Crystal & Symmetry & Functional & Remark & Excess enthalpy over a mechanical mixture of I4/mmm Cs$_{2}$PbCl$_{2}$Br$_{2}$ and I4/mmm Cs$_{2}$PbCl$_{2}$I$_{2}$ [meV atom⁻¹] \\
\hline
orthorhombic Cs$_{4}$Pb$_{2}$Cl$_{4}$I$_{3}$Br & Amm2 & LAK & doubtful: it includes the strain energy of another functional's geometry & 2.190 \\